Calculated properties

- the reaction IrCl(CO)3* → IrCl(CO)2* + CO* on Ir(111) precovered with 3.9 C2H5 per nm², 1.03 nm² cell: harmonic transition-state theory on r2SCAN+rVV10//rev-vdW-DF2 (remark: the same calculation in rev-vdW-DF2 missed its lab check on clean surfaces' barriers; the layer rearranges into a higher form than its reference, and a lower one may exist; an adsorbed state may be short-lived; it may split as it lands; may be too fast, as any rise to the separated fragments isn't counted) log10(k_1/s⁻¹), forward step, T = 200 °C 10.0, log10(k_1/s⁻¹), forward step, T = 300 °C 10.4, log10(k_1/s⁻¹), forward step, T = 400 °C 10.7
- ZrF4 + (CH3)3CNH2 → Zr((CH3)3CNH)F3 + HF (protonolysis, gas phase): collision-limit rate theory on CCSD(T)//ωB97X-D3(BJ) (remark: the same calculation in ωB97M-V missed its lab check on rates; no saddle was found, and the real rate may be far lower) upper bound on log10(k_∞/cm³ molecule⁻¹ s⁻¹) at 100 °C -22.6, upper bound on log10(k_∞/cm³ molecule⁻¹ s⁻¹) at 200 °C -20.0, upper bound on log10(k_∞/cm³ molecule⁻¹ s⁻¹) at 300 °C -18.3, upper bound on log10(k_∞/cm³ molecule⁻¹ s⁻¹) at 400 °C -17.1
- N2O on pristine cubic (bixbyite) Y2O3(111), coverage 0.52 per nm², intact: ωB97M-V//r2SCAN+rVV10 binding energy to the surface (negative if bound) -0.64 eV
- monoclinic HfO2 in P21/c, S on O's site next to Zr on Hf's site, charge +1, spin 1/2, on the O site with 3 Hf at a mean 2.08 Å, about C1 symmetry, nucleus: Zr with 6 O at 2.04 to 2.23 Å and 1 S at 2.89 Å, part of the defect, 2.89 Å from the atom with the most spin: DD-PBE0 on HSE06 geometries (remark: this charge is never the stable one; the isotropic part is numerically unsure by about 3 MHz; the isotropic part lacks core polarization) isotropic component of the ⁹¹Zr hyperfine tensor -3.70 MHz
- reaction Pt(MeCp)(CH3)3(g) + 13 O2(g) → Pt(s) + 9 CO2(g) + 8 H2O(g): CCSD(T) with measured sublimation enthalpies reaction enthalpy ΔH at T = 298 K -58.49 eV
- Ni2Al3 on Al-terminated Ni2Al3(10-11) (thermal ALD, pulse order: NiCl2, Al(CH3CH(CH2)CH3)3), doses: 10 Pa for 2 s then 100 Pa for 10 s, with 5 s purges: a mean-field microkinetic model on r2SCAN+rVV10//rev-vdW-DF2 (worse than guessing on published processes) (remark: this model missed its lab check; growth may be false or begin too cold, as the functionals may put it too far downhill; growth from the precursor alone may be false; no growth of Ni2Al3, with solid NiCl2 favoured; the co-reactant alone keeps depositing its own metal) net growth per cycle of aluminum at a deposition temperature of 100 °C 0.00 atoms/nm², net growth per cycle of nickel at a deposition temperature of 100 °C 0.00 atoms/nm²
- c-Si, Te at a substitutional site (TeSi), neutral, 1e20 defects/cm³: HSE06 (partly with r2SCAN force constants) + T-matrix and Boltzmann transport (remark: the same calculation in r2SCAN missed its lab check; rough, as its electronic state depends on the k-points; the force constants are rough) ⟨τ_ph-def⁻¹⟩ at 1 THz (mass difference only) 0.39 ns⁻¹, ⟨τ_ph-def⁻¹⟩ at 1.5 THz (mass difference only) 2.8 ns⁻¹, ⟨τ_ph-def⁻¹⟩ at 2 THz (mass difference only) 16 ns⁻¹, ⟨τ_ph-def⁻¹⟩ at 3 THz (mass difference only) 330 ns⁻¹, ⟨τ_ph-def⁻¹⟩ at 4 THz (mass difference only) 87 ns⁻¹, ⟨τ_ph-def⁻¹⟩ at 6 THz (mass difference only) 63 ns⁻¹
- wet-etch step in which HF2⁻(aq) breaks the Si-Si bond of Si(SiH3)(SnH3)(OH)-SiH3 (cluster model of SiGeSn), 3 further explicit waters, etchant at 1 mol/L, associative path: ωB97M-V/SMD//B3LYP-D4 (remark: this method missed its lab check) gas-phase ΔE_el part of the activation Gibbs energy at 25 °C -58.7 kJ/mol, solvation contribution to the Gibbs free energy of activation (implicit solvent, 25 °C) 71.2 kJ/mol, ΔZPE term of the free-energy barrier ΔG‡ at 25 °C -1.0 kJ/mol, thermal enthalpy contribution to the Gibbs free energy of activation at 25 °C -2.8 kJ/mol, entropic contribution (−TΔS‡) to the Gibbs free energy of activation at 25 °C 61.4 kJ/mol